{"formula": "C14H18Br2At2N2", "sg": "P-1", "xc": "LDA", "remark": "doubtful: it includes the strain energy of another functional's geometry", "ΔEf [eV per atom]": -0.18}
{"formula": "CdHgZn3S5", "sg": "R3m", "xc": "r2SCAN-L", "remark": "doubtful: it includes the strain energy of another functional's geometry", "ΔEf [eV per atom]": -0.72}
{"formula": "trigonal PtPdTe3Se", "sg": "P3m1", "xc": "r²SCAN", "ΔEf [eV per atom]": -0.38}
{"formula": "tetragonal Hg2MgSTe2", "sg": "I-4m2", "xc": "PET-MAD-S 1.6 (machine-learned potential)", "ΔEf [eV per atom]": -0.48}
{"formula": "tetragonal Lu4Pd5In", "sg": "P4/mmm", "xc": "BLYP", "remark": "doubtful: it includes the strain energy of another functional's geometry", "ΔEf [eV per atom]": -0.86}
{"formula": "orthorhombic K2PdSe2", "sg": "Immm", "xc": "GGA-PBEsol", "ΔEf [eV per atom]": -0.89}
{"formula": "cubic BaMgYTaO6", "sg": "F-43m", "xc": "SevenNet-l3i5 (machine-learned potential)", "ΔEf [eV per atom]": -2.88}
{"formula": "orthorhombic NbSn2", "sg": "Fddd", "xc": "AM05", "remark": "doubtful: it includes the strain energy of another functional's geometry", "ΔEf [eV per atom]": -0.15}